Ag2SnCdCl6 (space group R3) | r2SCAN (remark: doubtful) | mean electron effective mass: 0.70 electron masses
La3YTe4F4 (space group P2/m) | r2SCAN | mean electron effective mass: 0.52 electron masses
Be2Zn3Se4Te (space group R3m, no. 160) | PBEsol | mean electron effective mass: 0.14 electron masses
SrAu2SiSSe3 (space group P1) | OFR2 | mean electron effective mass: 0.28 electron masses
CuIn4AlSe8 (space group P-42m, no. 111) | PBEsol (remark: doubtful: the gap is so narrow that the bands may be inverted) | mean electron effective mass: 0.08 electron masses
ZrPtGe (space group F-43m, no. 216) | mBJ | mean electron effective mass: 1.20 electron masses
Sr5S4Te (space group I4/m, no. 87) | PBEsol (remark: doubtful) | mean electron effective mass: 0.39 electron masses
BaMgPH (space group P3m1, no. 156) | GLLB-SC | mean electron effective mass: 0.45 electron masses
Mg2Zn3Se5 (space group R3m, no. 160) | r2SCAN | mean electron effective mass: 0.16 electron masses
Nb3VO10 (space group Pm, no. 6) | rVV10 | mean electron effective mass: 2.12 electron masses
BeHgS2 (space group R3m, no. 160) | PBEsol | mean electron effective mass: 0.14 electron masses
Ca2CdSeO6 (space group R-3, no. 148) | PBEsol | mean electron effective mass: 0.50 electron masses
Sr4CdPbP2As2 (space group Pm) | LDA (remark: doubtful: the gap is so narrow that the bands may be inverted) | mean electron effective mass: 0.71 electron masses
RbSrBiBr6 (space group P312, no. 149) | optPBE-vdW | mean electron effective mass: 0.97 electron masses
RbMgAsCl6 (space group P312, no. 149) | PBEsol | mean electron effective mass: 1.57 electron masses
NaLiLaScTe4 (space group P2/m) | LDA+SOC (remark: doubtful) | mean electron effective mass: 0.53 electron masses
BaGe2F6 (space group Immm, no. 71) | r2SCAN | mean electron effective mass: 1.35 electron masses
Mg5STe4 (space group I-4m2, no. 119) | vdW-DF-cx | mean electron effective mass: 0.21 electron masses
CsRbH2S2 (space group Pm) | PBEsol | mean electron effective mass: 0.38 electron masses
Rb2SiH6 (space group Fm-3m) | r2SCAN | mean electron effective mass: 0.45 electron masses
Be8SeO7 (space group P3m1, no. 156) | LDA | mean electron effective mass: 0.55 electron masses
MgGa2Se2Te2 (space group C2, no. 5) | LDA | mean electron effective mass: 0.15 electron masses
Al2SiSe (space group I-42d, no. 122) | LDA | mean electron effective mass: 0.34 electron masses
Ca2OTe (space group P4/nmm, no. 129) | r2SCAN | mean electron effective mass: 0.36 electron masses